Crystal  Space group  Case  Method  Remark  Result
Al5SiS4  I4/m  under 8 GPa  DFT (PBEsol)  -  density of states within about 0.2 eV of the Fermi level 0.257 states/eV per atom
RnF3  P2_1/c  -  HISS+SOC  doubtful  hole mass (harmonic mean over directions) 8.830 m_e
ZrTi2GeO8  Cm  -  DFT (PBEsol)  -  volume 12 Å³ per atom
TiSOCl6  P-1  -  HSEsol  -  calculated band gap 3.6 eV